Simulation summary

tungsten (space group Im3̄m), under uniaxial strain perpendicular to (111), in-plane lattice parameters fixed by DFT-r2SCAN (remark: not checked against measurements) -> ideal strength in uniaxial strain (first peak of the true stress) 53.9 GPa, engineering tensile strain at the peak stress 33 %, ratio of the ideal strength to the longitudinal modulus 0.101
wurtzite ZnO, (0001) film at +1% biaxial strain by r²SCAN+rVV10 -> density 5.720 g/cm³, effective polar phonon frequency (perpendicular to c) 399 cm-1, effective polar phonon frequency (along c) 370 cm-1
amorphous Ta2O5 with 4.7 OH per nm², reaction [C2H3O2]* + MoO2Cl2 → Cl* + [C2H3O2]MoO2Cl* at a full inhibitor layer of acetic acid (bound by AcOH + OH* → C2H3O2* + H2O; 3.9 per nm²), less one molecule per cell,, 1.27 nm² cell, gas at 10 Pa by transition-state theory on optB88-vdW//r²SCAN+rVV10 (remark: not checked against measurements; one patch of a glass that a learned potential made; the slab has a lower form; with estimated vibrations) -> log10 of the rate constant of the reaction from the adsorbed state in s⁻¹ (400 °C) 7.3
InGaZnO₄ quenched into the amorphous state at 3 K ps⁻¹, O atom (bonded to 1 In, 1 Ga and 2 Zn at 1.86 to 2.24 Å), quenched, defect-free, sample ID 8 by LAK on r²SCAN geometries (remark: such values missed their lab check; a learned potential made the glass) -> quadrupole coupling C_Q of ¹⁷O 2.62 MHz
bare Mo(110), Mo(CO)6 adsorbed on a full inhibitor layer of 1-hexyne (bound by BuCCH → C6H9* + ½ H2; 5.9 per nm²), less one molecule per cell,, 1.54 nm² cell by rev-vdW-DF2//r²SCAN+rVV10 (remark: not checked against measurements) -> molecular adsorption energy (negative if bound) -0.34 eV
β-gallium(III) oxide (space group C2/m), H interstitial, chemical potentials referenced to the elemental phases by rev-vdW-DF2 with HSE06 band edges (remark: a lower state may be missing; not checked against measurements) -> formation energy with Fermi level in mid gap -0.81 eV, most stable charge with Fermi level in mid gap 1 e
B–N bond cleavage in B(OH)₂-NHSiH₃ (a cluster model of SiBN) by H₃PO₄ in aqueous solution, 3 extra explicit H2O, [etchant] = 1 M, associative pathway by B3LYP-D4/C-PCM (remark: this method missed its lab check) -> Gibbs energy rise at 25 °C (between the two points that set ωB97M-V's barrier) 48.7 kJ/mol
polar orthorhombic HfO₂ doped with 50% Zr (cation-site basis), dopant-ordered by filling adjacent cation planes perpendicular to the Pca2_1 c axis in turn, zero stress, Hf₁₆Zr₁₆O₆₄ supercell, homogeneous switching with the polar and spacer layers exchanging roles by r²SCAN+rVV10 (remark: another path to the same state is lower) -> volume per cation site (at the transition state) 35.83 Å³, calculated band gap (at the transition state) 5.1 eV
additional copper atom in the amorphous Si₃N₄ matrix, net charge +1, Fermi energy at midgap, cell average over ground-state sites by PBEsol on r²SCAN geometries (remark: not checked against measurements; a learned potential made the glass; the guest binds to a flaw of the glass in some cells) -> solution energy (against bulk Cu) 0.99 eV, solution energy (against a free Cu atom) -3.09 eV
wurtzite Al₀.₆₇Sc₀.₃₃N containing 4.17 at.% lutetium relative to total cations, cell and ions relaxed to zero stress, single Al₃₀Sc₁₆Lu₂N₄₈ SQS cell by r²SCAN+rVV10 (remark: this method missed its lab check) -> electromechanical coupling kt² 23.1 %
hydrogenated amorphous silicon carbonitride (SiCN:H) with 21% H (modelled as Si46N32C26H28), one NH3 molecule, at one cell's bottleneck, in a ring of 8 Si, 3 C and 5 N atoms, centred 1.33 Å from the nearest atom of the undisturbed glass, closest contact H to H 1.70 Å by transition-state theory on r²SCAN+rVV10 (remark: not checked against measurements; the glass is a bond-switching model; bonds of the glass change; may hold only below about 10^0 Pa; for the intact gas, which may also react with the glass; counted from a lower form of the glass; a lower path may be missing; uncertain by an order of magnitude or more; a real film may be far more permeable) -> log10 of the permeability in mol/(m s Pa) (that cell's, dilute gas, 25 °C) -61.2
gas-phase dissociative electron attachment e⁻ + HfCl3(NHMe) → HfCl3⁻ + NHMe by B2GP-PLYP-D3(BJ)//ωB97X-D3(BJ) (remark: not checked against measurements) -> thermochemical threshold energy at 0 K 3.16 eV